Computed values

At the HSE level, the Ga2 Mg3 Pd3(110) surface in Cmcm, No. 63 (7.7 Å thick) shows a density of states within about 0.2 eV of the Fermi energy of 0.327 states/eV per atom.